Simulation summary

PET-OMat-S (machine-learned potential) run on TiSi2 (titanium disilicide) (#71) finished: relative energy vs. the Fddd polymorph = 160.7 meV atom⁻¹